Calculated properties

| compound | system | theory | remark | ¹⁷O quadrupolar coupling constant C_Q [MHz] |
|---|---|---|---|---|
| amorphous phase of InGaZnO4 (3 K/ps quench) | O atom (bonded to 2 In and 1 Ga at 1.83 to 2.23 Å), pristine structure from quench run 5 | r2SCAN with semicore states | such values missed their lab check; a learned potential made the glass | 5.31 |